Computed values

According to r²SCAN, KNaMnF4 (P4/mmm) has a largest local magnetic moment (spin contribution) of 4.590 μB.
According to GGA-PBE, VNbCSi (R3m) (biaxially strained by -0.5% in the (0001) plane) has an atomic volume of 13 Å^3/atom.